DFT results

At the r2SCAN+rVV10 level, Mg2Sc2Ni (Fmmm) shows a density of states within about 0.4 eV of the Fermi level of 0.594 states/eV per atom.

According to LDA, In6PSb3As2 (C2) (remark: doubtful: it includes the strain energy of another functional's geometry) has a formation energy of -0.14 eV per atom.